Simulation summary

| crystal | symmetry | method | shortest Au–Ga distance [angstrom] | shortest Ag–Au distance [angstrom] | shortest Au–Au distance [angstrom] |
|---|---|---|---|---|---|
| Ga2Au10Ag | Fmmm | r²SCAN | 2.64 | 2.77 | 2.81 |